Compound  Case  Functional  Remark  Activation barrier from the separately adsorbed reactants [eV]
cyclo[C(CCH₂)CHCH(O)CHCH]* + O* → cyclo[C(CCH)CHCH(O)CHCH]* + OH* on Ru(101̄1)  -  RPBE//rev-vdW-DF2  -  1.49
step in which adsorbed AlH(CH₃)₂ and adsorbed TiBr₄ react to give adsorbed AlH(CH₃)₂Br and adsorbed TiBr₃ on Al-terminated Al₃Ti(110)  -  optB88-vdW//rev-vdW-DF2  the same calculation in rev-vdW-DF2 missed its lab check; the program warned about an electronic state  0.26
RhCl(CO)₂* + H* → Rh(CO)₂* + HCl* on Rh(111) (6.0 H/nm² precoverage)  slab area 1.01 × 10⁻¹⁴ cm² per cell  optB88-vdW//rev-vdW-DF2  the same calculation in rev-vdW-DF2 missed its lab check on clean surfaces' barriers; only an estimate, as no saddle converged  1.53
CH₃C(CH₂)CH₃* + O* → CH₃C(CH₂)CH₂* + OH* step on the (321) surface of Mo  -  RPBE//rev-vdW-DF2  -  1.42
the reaction Al(CH3)2* + CuCl* → Al(CH3)2Cl* + Cu* on Cu(111)  -  optB88-vdW//rev-vdW-DF2  the same calculation in rev-vdW-DF2 missed its lab check; the path may rise further; a lower minimum lies just before the saddle; only an estimate, as no saddle converged; the top lies below the separated reactants or products  -0.07
step in which adsorbed MoCl₅ and adsorbed SiCl₃ react to give adsorbed MoCl₄ and adsorbed SiCl₄ on Si-terminated Mo₃Si(110)  -  RPBE//rev-vdW-DF2  -  1.00
CH₃C* + O* → CH₂C* + OH* step on the (211) surface of Ir  -  optB88-vdW//rev-vdW-DF2  the same calculation in rev-vdW-DF2 missed its lab check  1.38
reaction Ni(acac)* + H* → Ni* + Hacac* on Al/Ni-terminated NiAl(110)  Hacac: acetylacetone (enol), acac: acetylacetonate  rev-vdW-DF2  this method missed its lab check; the saddle is only one stage's, and another may be higher; DFT didn't follow the whole path  1.52
the reaction NbI5* + SiCl3* → NbI4* + SiCl3I* on Si-terminated NbSi2(10-12)  -  rev-vdW-DF2  this method missed its lab check; further bonds break past the saddle  0.45
the reaction Ni(CH2CHCH2)2* + H* → Ni(CH2CHCH2)* + CH3CHCH2* on Ni-terminated δ-Ni2Si(100) (axes b < a < c)  -  RPBE//rev-vdW-DF2  the barrier may be far too high, as the path may not begin at the reactant's lowest pose  0.66
step in which adsorbed Ta(CH₃)₃Cl₂ and adsorbed AlH₃ react to give adsorbed Ta(CH₃)₃Cl and adsorbed AlH₃Cl on Al-terminated Al₃Ta(110)  -  optB88-vdW//rev-vdW-DF2  the same calculation in rev-vdW-DF2 missed its lab check; an adsorbed state has a lower form, perhaps behind a barrier; a lower path, on which other bonds change too, may exist  0.98
reaction H2* + Br* → HBr* + H* on Si-terminated C49-TiSi2(021) (axes a < c < b)  -  optB88-vdW//rev-vdW-DF2  the same calculation in rev-vdW-DF2 missed its lab check  1.44
surface reaction H₂O* + Cl* ⟶ HCl* + OH* on the Al/Sc-terminated Al₃Sc(111) slab  -  optB88-vdW//rev-vdW-DF2  the same calculation in rev-vdW-DF2 missed its lab check  0.84
CH₃CH(CH₂)NC(CH₃)O* + O* → CH₃CH(CH)NC(CH₃)O* + OH* step on the (0001) surface of Co  -  RPBE//rev-vdW-DF2  -  1.05